[r2SCAN meta-GGA] half-Heusler LuPtSb, elements: metals (remark: another defect is cheaper): energy of the cheapest swap of two unlike atoms = 4.95 eV
[HSE06+D3] CaMg₃Cd₄Ge₈N₁₆ (space group #1): net magnetic moment = 0.0 μB per atom
[r2SCAN meta-GGA] fluorite-type PtGa2 (space group Fm-3m), (331) surface: surface energy = 1.1 J/m²
[r2SCAN meta-GGA] BaRh8Ga6Bi2 (space group Immm): bulk modulus = 87 GPa
[r2SCAN+U+rVV10] Cu2Si2O5 (space group P1): calculated least direct gap = 2.59 eV
[r2SCAN+rVV10] ScHf₂Ge₄VSe₁₂ (space group #5), (111̄)-oriented surface: surface energy = 0.3 J/m²
[r2SCAN meta-GGA] CaLaAl₃O₇ (space group #4), (110)-oriented surface: surface energy = 1.3 J/m²
[the study of doping limits (r2SCAN, against HSE06's band edges)] ordered In₀.₈Ga₀.₂As (space group #5): n-type doping limit below the conduction-band bottom = -1.09 eV, p-type doping limit above the valence-band top = -0.56 eV
[r2SCAN meta-GGA] Ba₃Sr₂Sc₄NbO₁₃ (space group #123): formation energy = -3.4 eV per atom
[the study of doping limits (r2SCAN+rVV10, against HSE06's band edges)] Tb₂Te₂S (space group #166): p-type doping limit above the valence-band top = 0.44 eV, n-type doping limit below the conduction-band bottom = -0.86 eV
[vdW-DF3-opt2] ordered W₀.₅Mo₀.₅S₂ (space group #6): formation energy = -0.9 eV per atom
[r2SCAN meta-GGA] LaFe₃Pt₂ (space group #191), elements: metals: energy of the cheapest swap of two unlike atoms = 0.56 eV